KNbO3 (P4mm), +3.6% shear strain between [110] and [001] by vdW-DF2 (remark: doubtful: the cells may differ in a second way, such as a distortion that only some of them made, so their differences needn't come from the stated change) => electron effective mass 0.60 m₀
delafossite AgInO2 (R-3m), +3.6% shear strain between [11-20] and [0001] by r²SCAN => electron effective mass 0.31 m₀
P4SeO7 (P-1), at 6 GPa by rev-vdW-DF2 => electron effective mass 0.77 m₀
KAgO2 (Pmmm), -3% biaxial strain in the (001) plane by HSE06 => electron effective mass 0.71 m₀
BaAl2Ga2O7 (P6_3/m), at 1.5 GPa by HSE06 => electron effective mass 0.38 m₀
SnPt3S8 (C2/m), +2.4% biaxial strain in the (100) plane, other dimensions held by rev-vdW-DF2 => electron effective mass 0.39 m₀
NaAlO2 (P6_3/mmc) by PBEsol => electron effective mass 0.35 m₀
Be2SnPbP4 (I-4) by optPBE-vdW (remark: doubtful: the gap is so narrow that the bands may be inverted) => electron effective mass 0.32 m₀
Cd2Be3S5 (I-4m2) by r²SCAN => electron effective mass 0.27 m₀
Ca2BiSbO6 (R-3) by r²SCAN => electron effective mass 0.59 m₀
BaCu2O2 (I41/amd), +2% uniaxial strain along [100] by optB88-vdW => electron effective mass 0.32 m₀
AsOF (Cc) by r2SCAN+D3(BJ) => electron effective mass 0.89 m₀
MgAlAsSe (R3m) by BEEF-vdW => electron effective mass 0.13 m₀
NaAlSe2 (I-42d) by LDA => electron effective mass 0.21 m₀
Ba5BiSbO2 (Cm) by PBEsol => electron effective mass 0.74 m₀
CO2 (Pbcn), at 6 GPa by HISS => electron effective mass 1.02 m₀
Zr4SnS10 (C2/m) by LDA => electron effective mass 0.57 m₀
SrCu2O2 (I41/amd), +2% biaxial strain in the (100) plane, other dimensions held by HSE06 => electron effective mass 1.14 m₀
IrBiS (P213), -2.4% uniaxial strain along [001] by PBEsol => electron effective mass 0.38 m₀
Cu2ZnO4 (I41/a), -2.4% biaxial strain in the (001) plane by PBEsol (remark: doubtful) => electron effective mass 1.64 m₀
γ-TeO2 (P2_12_12_1), +2% uniaxial strain along [001] by SG4 => electron effective mass 0.59 m₀
CaMgO2 (Pmmn) by HSE06 => electron effective mass 0.37 m₀
Al2Ti2O7 (C2/m) by TASK => electron effective mass 1.88 m₀
ordered GeS0.4Se0.4Te0.2 (R3m) by r²SCAN => electron effective mass 0.27 m₀